Calculated properties

| formula | space group | theory | result |
|---|---|---|---|
| LaYTe3 | Pnma | r²SCAN+rVV10 | elastic modulus c11 76.2 GPa; elastic modulus c12 42.2 GPa; elastic modulus c13 42.5 GPa; elastic modulus c22 94.5 GPa; elastic modulus c23 40.7 GPa; elastic modulus c33 73.5 GPa |
| orthorhombic HfPS | No. 71 | r2SCAN | real part ε1 of the complex permittivity for 633 nm light 13; absorptive part ε2 of the complex permittivity for 633 nm light 4.1 |
| triclinic CoMn2V3P6O24 | No. 1 | HSE06 | theoretical Eg 1.36 eV |
| Y2HfO5 | C2/c | r2SCAN | SOC-corrected cohesive energy 7.36 eV per atom |
| orthorhombic TlK2GeBr5 | No. 36 | r²SCAN+rVV10 | dNN(Ge–Br) 2.50 Å; dNN(Tl–Br) 3.07 Å; dNN(K–Br) 3.23 Å |
| Cu2GaSe3 | Cc | r2SCAN | DOS-weighted average of E − EF over occupied Se 4p states -3.41 eV |
| monoclinic Hg5KCl11 | No. 12 | HSE06 | theoretical Eg 3.88 eV |
| hexagonal TaNaS2 | No. 194 | r2SCAN | mean atoms-in-molecules (AIM) basin volume for Na 8.7 Å^3; mean atoms-in-molecules (AIM) basin volume for Ta 13.8 Å^3; mean atoms-in-molecules (AIM) basin volume for S 24.1 Å^3 |